Calculated properties

At the ωB97X-D3(BJ) level, the gas-phase ligand exchange Ti(N(CH3)2)4 + SiH2I2 → Ti(N(CH3)2)3I + SiH2IN(CH3)2 shows a Ti-I distance (new bond in the first product) of 2.63 Å, a Ti-I Mayer bond order (new bond in the first product) of 0.97, a Hirshfeld charge on the Ti in the first product of 0.41 e, a Si-N distance (new bond in the second product) of 1.70 Å, a Si-N Mayer bond order (new bond in the second product) of 1.20 and a Hirshfeld charge on the Si in the second product of 0.32 e.